Calculated properties

Q: What does r2SCAN+rVV10 give for the band of the up-and-down vibration of H bonded to three Mo (mixed with the in-plane vibration of H bonded to three Mo; 2 modes per cell) at the reacting site after the step H2 → H* + H* (H2 dissociates at a bond to H) on Mo(110), with half a layer of O in threefold hollows (2×1) (1.1 nm² cell) (remark: such values missed their lab check in r2SCAN+rVV10; the product may have lower forms)?
A: The harmonic wavenumber of the lowest mode in the band is 1327 cm-1 and the harmonic wave number of the uppermost mode in the band is 1343 cm-1.

Q: What does r2SCAN+rVV10 give for the band of the rock of CH3 bonded to N (the 3rd highest in wavenumber of 3 such; 2 modes per cell) at the reacting site after the step N-Hf(NH2)(NMe2)2* + NH3 → N-Hf(NH2)2(NMe2)* + HNMe2 (earlier: Hf(NMe2)4 binds at N-H and loses NMe2 as HNMe2, then NH3 replaces the grafted group's NMe2 with NH2, releasing HNMe2) on β-Si3N4(0001) functionalized with NH2 at 6.0/nm² and NH at 6.0/nm² (cell area 1.5 nm²) (remark: such values missed their lab check in r2SCAN+rVV10; the product may have lower forms)?
A: The harmonic wavenumber of the lowest mode in the band is 1077 cm-1 and the harmonic wave number of the uppermost mode in the band is 1102 cm-1.

Q: What does r2SCAN+rVV10 give for the band of the rock of CH3 bonded to Si (the higher in wavenumber of 2 such; 2 modes per cell) at the reacting site after the step O-H* + SiMe3(OEt) → O-SiMe2(OEt)* + CH4 on amorphous SiO2 surface with 4.1 OH groups per nm² (cell area 1.5 nm²) (remark: such values missed their lab check in r2SCAN+rVV10; one small patch, and a learned potential made the glass; the product may have lower forms)?
A: The harmonic wavenumber of the lowest mode in the band is 843 cm-1 and the harmonic wave number of the uppermost mode in the band is 864 cm-1.

Q: What does r2SCAN+rVV10 give for the band of the bend of OH bonded to three Al (the higher in wavenumber of 2 such; 3 modes per cell) at the reacting site before the step O-H* + SiMe3(NMe2) → O-SiMe3* + HNMe2 on hydroxylated (1-102) face of α-Al2O3 with 4.1 singly coordinated and 4.1 multiply coordinated OH groups per nm² (cell area 1.2 nm²) (remark: such values missed their lab check in r2SCAN+rVV10)?
A: The harmonic wavenumber of the lowest mode in the band is 1225 cm-1 and the harmonic wave number of the uppermost mode in the band is 1251 cm-1.